First-principles data

Formula	Symmetry	Case	Functional	Remark	Result
gaseous Al2Cl6	-	name: aluminium trichloride dimer	ωB97M-V//ωB97X-D3(BJ)	-	Cl 3p contribution to the orbital from which the electron is removed in vertical ionisation 99 %; r_rms (ionized orbital, vertical ionization) 3.2 Å
the reaction CH3CH(CH3)NCCH* → CH3C(CH3)NCCH* + H* on Co/Si-terminated CoSi(100)	-	-	optB88-vdW//rev-vdW-DF2	the same calculation in rev-vdW-DF2 missed its lab check	Ea from the adsorbed reactant 1.09 eV
conversion of adsorbed N(CH₃)₂ and adsorbed NH₃ into adsorbed HN(CH₃)₂ and adsorbed NH₂ on N/Ti-terminated TiN(100)	-	-	harmonic transition-state theory on r2SCAN+rVV10//rev-vdW-DF2	the same calculation in rev-vdW-DF2 missed its lab check on barriers; a lower minimum lies just before the saddle	200 °C forward rate constant per site at unit coverages, log10(k/s⁻¹) 11.1; 300 °C forward rate constant per site at unit coverages, log10(k/s⁻¹) 11.4; 400 °C forward rate constant per site at unit coverages, log10(k/s⁻¹) 11.6
amorphous InGaZnO4 (cooled at 270 K/ps)	-	O atom (bonded to 1 Ga and 2 Zn at 1.84 to 1.92 Å), defect-free, quenched sample 2	HSE06 on r2SCAN geometries	such values missed their lab check; a learned potential made the glass	¹⁷O C_Q 5.08 MHz
Si-terminated IrSi(011) with adsorbed cyclo[CH(SiH₃)CHCHCHCH] (axes b < a < c)	-	-	detailed balance with unit sticking on r2SCAN+rVV10//rev-vdW-DF2	the same calculation in rev-vdW-DF2 missed its lab check on binding energies; some starts fell apart, so it may be short-lived	log10 k_des(200 °C) in s⁻¹ -2.6; log10 k_des(300 °C) in s⁻¹ 1.1; log10 k_des(400 °C) in s⁻¹ 3.7
gas-phase dissociation Si2H5(NiPr2)⁻ → SiH3SiHN(CH(CH3)2)2⁻ + H	-	parent molecule: (diisopropylamino)disilane	ωB97M-V//ωB97X-D3(BJ)	not checked against measurements; the ion is at best metastable	dissociation energy at 0 K 1.46 eV
SiO₂/4H-SiC (polar faces, model 3)	-	C atom (bonded to 3 Si at 1.78 to 1.79 Å; 0.0 Å from the defect's centre; 0.8 Å into the 4H-SiC from the interface at the C face (000-1) of 4H-SiC) at a C dangling bond (backed by three Si) (charge -1; 0.8 Å into the 4H-SiC from the interface at the C face (000-1) of 4H-SiC) in a stack	PBEsol ΔSCF on HSE06 geometries	atoms' shifts narrowly missed their lab check; one small model of the interface	C 1s core-level shift (CLS) referenced to the same atom in the defect-free cell -2.30 eV; initial-state C 1s binding energy shift relative to the same atom in the defect-free structure -1.84 eV; final-state (screening) contribution to the C 1s binding energy shift relative to the same atom in the defect-free structure -0.46 eV
a single Mo adatom on bare β-Mo2N(001)	-	-	rev-vdW-DF2	-	shortest interatomic distance to Mo at the top of the lowest hopping barrier 2.24 Å; height above the topmost atom of the clean surface at the saddle point of the lowest-barrier hop 1.41 Å; Bader charge in the transition state (TS) of the easiest hop 0.15 e; Hirshfeld spin moment (absolute value) of the diffusing adatom at the top of the lowest hopping barrier 0.00 μB
monoclinic HfO₂	-	complex formed by the O self-interstitial and the O self-interstitial, charge -2, atom: Hf with 9 O at 2.06 to 2.74 Å, 2.1 Å from the defect	HSE06 ΔSCF on r2SCAN geometries	such values missed their lab check, which had only other elements; the frozen core may make Hf's shifts 10 to 20% too large	Hf 4f BE shift vs. pristine crystal -0.67 eV
α-quartz GeO2	P3121	vacancy of O next to a vacancy of O, charge -1, spin 1/2, about C2 symmetry, nucleus: Ge with 3 O at 1.80 to 1.82 Å, 2.74 Å from the atom with the most spin, mean of 2 alike	PBEsol on HSE06 geometries	the isotropic part lacks core polarization	a_iso(⁷³Ge) -345 MHz; ⁷³Ge anisotropic hf coupling A_aniso (A∥ = A_iso + 2A_aniso) -4.43 MHz
In-Ga-O in the amorphous phase (In:Ga at. ratio 2:1)	-	O atom (bonded to 4 In at 2.12 to 2.28 Å), defect-free, melt-quenched sample 1	r2SCAN with semicore states	such values missed their lab check; a learned potential made the glass	¹⁷O C_Q 1.54 MHz
the aqueous cleavage of the Si-Cl bond of SiCl(OH)2-Cl by water	-	3 further explicit waters, in pure water, associative path	ωB97M-V/SMD//B3LYP-D4	this method missed its lab check	gas-phase ΔEel part of the activation Gibbs energy at 25 °C 29.9 kJ/mol; solvation contribution to the Gibbs free energy of activation (implicit solvent, 25 °C) -50.9 kJ/mol; zero-point correction to the Gibbs free energy barrier at 25 °C 10.1 kJ/mol; thermal enthalpy contribution to ΔG‡ at 25 °C -0.5 kJ/mol; contribution of the entropy of activation to ΔG‡ at 25 °C (−TΔS‡) 45.2 kJ/mol
first intermediate in the aqueous cleavage of the Ti-O bond of Ti(OH)3-OTi(OH)3 (a cluster model of TiO2) by H2O2 (keeping its O-O bond)	-	3 further explicit waters, etchant at 1 mol/L, a path on which the metal first binds the new group; at this point: with the bond whole and a new group other than water on the metal	ωB97M-V/SMD//B3LYP-D4	-	WBI(Ti–O_leaving) 0.88; IAO net charge q(Ti) of the central atom 1.50 e; IAO partial charge of the leaving oxygen atom -0.74 e
aqueous [CeF2(H2O)6]⁺	-	dodecahedral, doublet	ωB97M-V/SMD//B3LYP-D4 with no outer waters	-	HOMO energy -8.255 eV; LUMO energy (may be a diffuse state) 0.294 eV; continuum solvation free energy ΔG_solv -472.1 kJ/mol; total dipole moment (COM origin) 16.48 D
gaseous ClF	-	name: chlorine monofluoride	ωB97X-D3(BJ)	-	zero-point vibrational energy 0.052 eV; harmonic frequency ωe 832 1/cm
N-doped amorphous In-Zn-O (one N_O, In:Zn = 1:3)	-	EF − E_CBM = 0, vs. ½N₂ and ½O₂	HSE06 (relaxed in HSE06)	a learned potential made the glass; not checked against measurements, and a related check on crystals missed	formation energy standard deviation among defect sites, charge +1 0.53 eV; formation energy standard deviation among defect sites, charge 0 0.17 eV; formation energy standard deviation among defect sites, charge -1 0.24 eV
bare (010) surface of NiSi (space group Pnma, b < a and b < c)	-	Cl atom (in Cl2HSi; bonded to Si) of reacted SiHCl3 (split into Cl2HSi (on Ni and Si) and Cl (on Si)), areal coverage of 0.89 per square nanometer	r2SCAN on r2SCAN+rVV10 geometries	the thin slab distorts; the surface is metastable, as it has a lower form; other products may be lower	Bader effective charge of chlorine in the ground state -0.75 e; Bader charge of Cl with the core hole (hole charge included) -0.05 e; number of electrons gained by the adsorbate on core-hole formation from Bader analysis, which overestimates the charge transfer 0.57
gas-phase dissociative ionization e⁻ + GaCl(OiPr) → GaCl⁺ + OiPr + 2 e⁻	-	-	CCSD(T)//ωB97X-D3(BJ)	not checked against measurements	thermodynamic energy threshold E_thr at 0 K 11.56 eV
In-Zn-O in the amorphous phase (In:Zn at. ratio 1:5)	-	In atom (bonded to 5 O; to 6 O without the defect; 2.58 Å from the defect) at an O vacancy (charge +2; the missing O was bonded to 3 In and 2 Zn; nearest metals In at 2.5 Å, In at 2.5 Å, Zn at 2.5 Å, In at 2.6 Å and Zn at 2.7 Å)	r²SCAN	not checked against measurements; a learned potential made the glass; without the cell's charged background, about 0.2 eV higher per unit of positive charge; with the core hole its sign may differ	initial-state chemical shift of the In 1s binding energy from its mean in the defect-free film -0.34 eV; In 1s BE shift (initial state only, same atom, defective minus pristine) 0.42 eV
gaseous SnOCl2	-	name: dichlorooxotin	binary-encounter-Bethe (BEB) theory on Hartree-Fock orbitals with an ωB97M-V threshold	not checked against measurements	rate coefficient for ionization by electron impact (Maxwell–Boltzmann distribution, k_BT_e = 2 eV) 1.6e-16 m³/s; rate coefficient for ionization by electron impact (Maxwell–Boltzmann distribution, k_BT_e = 3 eV) 1.6e-15 m³/s; rate coefficient for ionization by electron impact (Maxwell–Boltzmann distribution, k_BT_e = 5 eV) 1.2e-14 m³/s; rate coefficient for ionization by electron impact (Maxwell–Boltzmann distribution, k_BT_e = 10 eV) 6.9e-14 m³/s
orthorhombic IrV₂B₂	Pnnm	relaxed using the r2SCAN functional, c the shortest axis and b the longest	r2SCAN+SOC + Boltzmann transport with a constant mean free path	the same calculation in r2SCAN missed its lab check; a component's sign depends on the scattering that is assumed; so anisotropic that a polycrystal's value can lie far from the mean	295 K ordinary Hall coeff. (low field, B along a, − for electrons, + for holes) -1.76 ×10⁻¹⁰ m³/C; 295 K ordinary Hall coeff. (low field, B along b, − for electrons, + for holes) 0.195 ×10⁻¹⁰ m³/C; low-field ordinary Hall coefficient RH at 295 K for B ∥ c 0.803 ×10⁻¹⁰ m³/C; direction-averaged ordinary low-field Hall coefficient RH at 295 K (negative for electrons) -0.255 ×10⁻¹⁰ m³/C
rutile TiO2 with 1 Dy for Ti and 1 F for O in 8 formula units	-	lowest arrangement found, stress-free, space group Cm, the ideal rutile cell's axes a ≤ b	PBEsol on r2SCAN+rVV10 geometries	not checked against measurements	average Born effective charge of Ti along the a axis 5.66 e; mean titanium dynamical effective charge along the b axis 5.66 e; mean Z*cc(Ti) 6.65 e; average Born effective charge of Dy along the a axis 4.33 e; mean dysprosium dynamical effective charge along the b axis 4.33 e; mean Z*cc(Dy) 5.04 e
alpha-quartz SiO₂	P3₂21	Au-on-Si substitution, charge 0, spin 1/2, about C1 symmetry, nucleus: O with 1 Si at 1.61 Å and 1 Au at 1.92 Å, part of the defect, 2.64 Å from the atom with the most spin	r2SCAN on HSE06 geometries	-	¹⁷O CQ -8.24 MHz; Voronoi atomic spin population ρ 0.010 electrons
hydrogenated amorphous silicon carbonitride (a-SiCN:H, 39 at.% H, Si₃₆N₂₂C₂₈H₅₄ cell)	-	reaction Si-C + H2 → Si-H + H-C of one molecule with one Si-C bond, local environment of one typical 1.89 Å bond: 1 N and 3 C around the attacked Si, 4 Si around the leaving C, whose remaining bonds make 89°, 104° and 132° with that bond	transition-state theory on r2SCAN+rVV10	not checked against measurements; the glass is a bond-switching model; no tunnelling or back reaction	log₁₀ A (pre-exponential factor A in s⁻¹, with zero-point correction, 900 °C) 11.9
pristine α-Al₂O₃(0001)	-	surface Al atom (bonded to 5 O; 1.5 Å below the adsorbate-free surface's top heavy atom) beside reacted SiMe3(OMe) (split into C3H9OSi (on Al and O) and CH3 (on Al)), areal coverage of 0.73 per square nanometer	r2SCAN ΔSCF on r2SCAN+rVV10 geometries	its lab check passed, but had no case like this; its calibration, in a metal, may not carry over; other products may be lower	Al 2p3/2 XPS peak position on a binding-energy scale zeroed at the adsorbate-free surface's vacuum level and calibrated with one measured line 78.91 eV
amorphous TiO₂ with 4.1 OH/nm²	-	reaction MoO2(acac)2 → MoO2(acac)* + acac* (MoO2(acac)2 = bis(acetylacetonato)dioxomolybdenum), 1.46 nm² slab cell, gas phase at 10 Pa	transition-state theory on rev-vdW-DF2//r2SCAN+rVV10	this method missed its lab check on sticking probabilities; a higher saddle may lie on the way; a lower, reacted state exists; an unconfirmed saddle; an upper limit; crowded by its periodic images; one patch of a glass that a learned potential made; the product can fall back, so it assumes a further step that takes 1 s	lg(r_net / s⁻¹) per site, competing pathways excluded, T = 150 °C 0.1; lg(r_net / s⁻¹) per site, competing pathways excluded, T = 250 °C -2.8; lg(r_net / s⁻¹) per site, competing pathways excluded, T = 350 °C -5.2; lg(r_net / s⁻¹) per site, competing pathways excluded, T = 450 °C -6.9
adsorbate-free buckled-dimer Si(100)-p(2×2) surface	-	one impact of a neutral 50 eV Ar atom, incident at 75° from the normal, on a line that passes 0.90 Å from Si at the top and 1.96 Å from Si 0.7 Å below the top, slab at 0 K	r2SCAN molecular dynamics	one trajectory, not a mean	final Ek(remaining atoms) at t = 189 fs 3.53 eV; increase in potential energy at the end of the 189 fs run 6.83 eV; final energy loss to the surrounding solid through damping after 189 fs 1.58 eV
AlCl₃ on fluorinated bixbyite In₂O₃(111) (3.4 bridging F/nm²)	-	non-dissociative adsorption, θ = 0.56 nm⁻²	HSE06-D3//r2SCAN+rVV10	not checked against measurements; counts from the monomer, though the vapour can be largely dimers; a bond of the surface opens	Ead (negative values indicate attraction to the surface) -2.98 eV
gaseous Re(OH)⁻	-	sextet, anion of: hydroxorhenium	ωB97X-D3(BJ)	-	vibrational wavenumber in the harmonic approximation (mode 1 out of 3, lowest first) 460 1/cm; vibrational wavenumber in the harmonic approximation (mode 2 out of 3, lowest first) 564 1/cm; vibrational wavenumber in the harmonic approximation (mode 3 out of 3, lowest first) 3852 1/cm
gas-phase reaction VO(OiPr)3 → VO(OH)(OiPr)2 + propene	-	-	ωB97M(2)//PBE0-D3(BJ)	not checked against measurements	reaction enthalpy at 298 K 80.3 kJ/mol
Cu(100) (clean surface)	-	ordered monolayer of the carboxylic acid C3H6O2 (R-COOH → RCOO* + ½ H2, R = ethyl)	optB88-vdW on rev-vdW-DF2 geometries	not checked against measurements; a small difference, which magnifies errors	ΔE_rxn per additional molecule for a coverage change from 3.94 to 4.51 nm⁻² (exothermic if negative) -1.4 eV; ΔE_rxn per additional molecule for a coverage change from 4.51 to 5.26 nm⁻² (exothermic if negative) -1.4 eV
the reaction RuOF4* + Zn* → RuOF3* + ZnF* on Ru(0001)	-	-	harmonic transition-state theory on optB88-vdW//rev-vdW-DF2	the same calculation in rev-vdW-DF2 missed its lab check on barriers; the saddle is only one stage's, and another may be higher; DFT didn't follow the whole path	200 °C forward rate constant per site at unit coverages, log10(k/s⁻¹) 13.0; 300 °C forward rate constant per site at unit coverages, log10(k/s⁻¹) 13.0; 400 °C forward rate constant per site at unit coverages, log10(k/s⁻¹) 13.0; log10 of the reverse rate constant in s⁻¹ at 300 °C, per site at unit coverages 6.5